Within PET-MAD (a learned potential), Pb hopping along Si⁰-Si³⁺-O at a Si(001)/SiO2 interface, model A (entry 1: Si-Si 2.39 Å, Si-O-Si 118°) at +5.0% strain is found to have a formation energy relative to the atom in crystalline Si of 1.89 eV and an energy change in the hop of 0.978 eV.

Si hopping along O-Si⁴⁺-O at a Si(001)/SiO2 interface, model A (around 12: Si-O-Si 136° and 139°) was studied in PET-MAD (a learned potential), where its formation energy relative to the atom in crystalline Si equals 2.71 eV and its energy change in the hop equals 2.03 eV.

Within PET-MAD (a learned potential), As hopping along Si³⁺-O-Sn(for Si³⁺) at a Si(110)/SiO2 interface, model A (across 29: Si-O-Si 150°) at +0.7% strain is found to have a formation energy relative to the atom in crystalline Si of 3.89 eV and an energy change in the hop of -0.925 eV.

Ge migration at the model A Si(110)–SiO2 boundary (pathway Si3+–O–Ge, Si4+ replaced by Ge, across 1, θ(Si–O–Si) = 125°) at strain ε = -6.0% was studied in PET-MAD (a learned potential), where its formation energy relative to the atom in crystalline Si equals 3.99 eV and its energy change in the hop equals 0.902 eV.

Within PET-MAD (a learned potential), S migration along O–Si⁴⁺–CH2 (CH2 in place of O) in amorphous SiO2 (model E, around 100, Si–O–Si bond angles of 136° and 129°) is found to have a formation energy relative to the atom in crystalline Si of 2.03 eV and a migration barrier of 0.981 eV.

Within PET-MAD (a learned potential), aluminum diffusion via the O-Si⁴⁺-O path at a thick, rough Si(001)/SiO2 interface strained by -1.4% (model C, around site 14, Si-O-Si bond angles of 132° and 160°) is found to have a formation energy relative to the atom in crystalline Si of 2.12 eV and a migration barrier of 0.687 eV.

phosphorus migrating along Si⁰-Si²⁺-O (entry 30, with 2.35 Å Si-Si bond and 138° Si-O-Si angle) at the model E interface between (110) silicon and SiO2 was studied in HSE06 (CP2K, on relaxed structures), where its formation energy relative to the atom in crystalline Si equals 2.49 eV and its energy change in the hop equals -0.212 eV.

Within r2SCAN (VASP, on a learned potential's structure), the Sb diffusion step along Si⁰–Si²⁺–O for entry 66 of Si(110)–SiO2 interface model A (Si–Si separation of 2.34 Å, Si–O–Si angle of 151 degrees) is found to have a formation energy relative to the atom in crystalline Si of 4.08 eV and a migration barrier of 1.05 eV.

the Ar diffusion step along Si⁰–Si²⁺–O for entry 12 of Si(001)–SiO2 interface model A (Si–Si separation of 2.33 Å, Si–O–Si angle of 138 degrees) was studied in PET-MAD (a learned potential), where its formation energy relative to the atom in crystalline Si equals -6.67 eV and its migration barrier equals 0.541 eV.

Within PET-MAD (a learned potential), C diffusing along the O-Si(IV)-O linkage in vitreous SiO2 (model A, around site 2, Si-O-Si bridging angles 119° and 171°) is found to have a formation energy relative to the atom in crystalline Si of 3.88 eV and an energy change in the hop of 0.0231 eV.

Within HSE06 (CP2K, on relaxed structures), Pt moving between two O atoms bonded to the same Si⁴⁺ at the Si(001)/SiO2 interface (model A, around site 16, with Si–O–Si angles of 140° and 162°) is found to have a formation energy relative to the atom in crystalline Si of 2.07 eV and a migration barrier of 2.31 eV.

Si hopping along Si³⁺-O-Ge(for Si⁴⁺) at a Si(110)/SiO2 interface, model D (across 32: Si-O-Si 178°) was studied in PET-MAD (a learned potential), where its formation energy relative to the atom in crystalline Si equals 4.62 eV and its energy change in the hop equals -1.07 eV.

Within PET-MAD (a learned potential), O hopping along Si²⁺-NH(for O)-Ge(for Si²⁺) at a Si(001)/SiO2 interface, model A (across 10: Si-O-Si 139°) at +2.5% strain is found to have a formation energy relative to the atom in crystalline Si of 2.58 eV and a migration barrier of 0.254 eV.

Cu hopping along Si⁰-Si³⁺-S(for O) at a Si(111)/SiO2 interface, model E (entry 1: Si-Si 2.33 Å, Si-O-Si 114°) at -1.5% strain was studied in PET-MAD (a learned potential), where its formation energy relative to the atom in crystalline Si equals -0.0428 eV and its migration barrier equals 0.228 eV.

gallium diffusion via Si³⁺-O-Si⁴⁺ across site 2 (Si-O-Si bond angle of 125°) in model B of the SiO2/Si(001) interface was studied in r2SCAN (CP2K, on a learned potential's structure), where its formation energy relative to the atom in crystalline Si equals 3.12 eV and its energy change in the hop equals -0.176 eV.

P hopping along Si⁰-C(for Si³⁺)-O at a Si(110)/SiO2 interface, model C (entry 40: Si-Si 2.34 Å, Si-O-Si 140°) was studied in PET-MAD (a learned potential), where its formation energy relative to the atom in crystalline Si equals 1.79 eV and its energy change in the hop equals -0.666 eV.